First-principles data

Crystal, Symmetry, Case, Method, Remark, Result
amorphous Al2O3 with 7.2 OH per nm², -, "reaction C3H9OSi* + H* → C3H10OSi at a full inhibitor layer of hexamethyldisilazane (bound by SiMe3(NHSiMe3) + H* → SiC3H9* + SiC3H11N; 2.7 per nm²), 1.11 nm² cell", transition-state theory on ωB97M-V//r²SCAN+rVV10, r2SCAN+rVV10 missed its lab check on layers' densities and losses; one patch of a glass that a learned potential made; the slab has a lower form, "log10 of the net rate per site in s⁻¹, ignoring competing reactions (150 °C) 2.4; log10 of the net rate per site in s⁻¹, ignoring competing reactions (250 °C) 5.5; log10 of the net rate per site in s⁻¹, ignoring competing reactions (350 °C) 7.6; log10 of the net rate per site in s⁻¹, ignoring competing reactions (450 °C) 9.1"
tetragonal ordered Ge0.25Si0.75, P-4m2, "Mn-for-Si substitution, an ordered alloy, on the 2g site with 2 Si + 2 Ge neighbours at a mean 2.38 Å", DD-RSH-CAM, less sure for a partly filled d or f shell; this method missed its lab check, transition level above valence band (0/-1) 0.41 eV; transition level below conduction band (0/-1) 0.49 eV
am-Ga2O3, -, "Ga atom (bonded to 4 O; 3.18 Å from the defect) at an O vacancy (charge +2; the missing O was bonded to 3 Ga; nearest metals Ga at 2.4 Å, Ga at 2.4 Å, Ga at 3.0 Å, Ga at 3.2 Å and Ga at 3.5 Å)", LAK on r²SCAN geometries, such values missed their lab check; a learned potential made the glass; includes a lasting rearrangement of the glass, quadrupole coupling C_Q of ⁷¹Ga 17.0 MHz
densified amorphous SiO2, -, "one NH3 molecule, at one cell's bottleneck, in a ring of 10 Si and 10 O atoms, centred 1.52 Å from the nearest atom of the undisturbed glass, closest contact H to O 1.79 Å", transition-state theory on r²SCAN+rVV10, "not checked against measurements; the glass is a bond-switching model; one of the path's saddles is unconfirmed, so the barrier may be too low; a lower path may be missing; uncertain by an order of magnitude or more; a real film may be far more permeable", "log10 of the permeability in mol/(m s Pa) (that cell's, dilute gas, 200 °C) -27.7; log10 of the permeability in mol/(m s Pa) (that cell's, dilute gas, 400 °C) -24.3; log10 of the permeability in mol/(m s Pa) (that cell's, dilute gas, 900 °C) -20.7"
"reactant-side complex (gas-phase protolysis, ZnCl2 + N2H4 → Zn(NH2NH)Cl + HCl)", -, singlet, PW6B95-D3(BJ)//ωB97X-D3(BJ), not checked against measurements, enthalpy at 298 K relative to the separated reactants -93.5 kJ/mol
"silicon (100) (clean p(2×2) asymmetric-dimer starting surface, HCl uptake 5.1 nm⁻²)", -, "recoil ejection of SiHCl from the surface, kick along the outward normal to the group SiHCl as a whole, which has 2 Si-Si bonds to the surface and whose Si lies 1.93 Å below the highest atom, 1.18 nm² cell at 0 K, one trajectory after a recoil of 6.046 eV", r²SCAN molecular dynamics, -, gain in potential energy (at 291.97 fs) 4.80 eV
hydroxyl-covered anatase TiO2(001) with a terminal OH density of 4.7 × 10¹⁴ cm⁻², -, "surface O atom (bonded to H and Ti; accepting an H bond from O, donating an H bond to O; 0.1 Å below the surface's top heavy atom; O-Ti 1.84 Å; one of 3 alike)", r²SCAN+rVV10, the real surface's full reconstruction is left out, bond length O-H 0.97 Å; hydrogen-bond length from H to its acceptor (donated to O) 2.25 Å; hydrogen-bond length from H to its acceptor (accepted from O) 1.60 Å
gaseous InMe2(NH2), -, name: amidodimethylindium, r²SCAN-D4//ωB97X-D3(BJ), not checked against measurements, vertical ionization energy 8.63 eV; adiabatic ionization energy 7.86 eV; adiabatic electron affinity 0.33 eV; anion vertical detachment energy 0.94 eV
substitutional nitrogen impurity (N_O) in amorphous InGaZnO4, -, "at an O site originally bonded to Zn at 1.91 Å, In at 2.16 Å, In at 2.16 Å, In at 2.29 Å", DFT-HSE06, "a learned potential made the glass; not checked against measurements, and a related check on crystals missed; the RPA puts such levels lower in energy; one site in one model", transition level below conduction band (+1/-1) 1.17 eV
cubic Cu (copper), Fm-3m, "free-standing (100) nanofilm (thickness 3.93 nm), 22 atomic layers", RPBE on rescaled r²SCAN geometries, -, density of states at the Fermi level 0.318 states/(eV atom)
wurtzite gallium nitride, P6_3mc, "gallium–nitrogen divacancy, charge +2, spin 1, about Cs symmetry, nucleus: N with 3 Ga at 1.92 to 1.93 Å, with the most spin, mean of 2 alike", r²SCAN on HSE06 geometries, -, quadrupole coupling eQVzz/h of ¹⁴N 3.65 MHz; net spin on the atom (in its Voronoi cell) 0.772 electrons
Σ99 (771)[1-10] symmetric tilt grain boundary in diamond-cubic C, -, -, DFT-r2SCAN, not checked against measurements; a lower structure may exist, "work of separation to the crystal's plain, relaxed faces 7.82 J/m²"